Crystal	Space group	System	Theory	Remark	Surface energy per unit area [J/m2]
In4AlN5	I-4m2	(100) surface, 3.4 Å film	r2SCAN	doubtful: the cells may differ in a second way, such as a distortion that only some of them made, so their differences needn't come from the stated change	1.04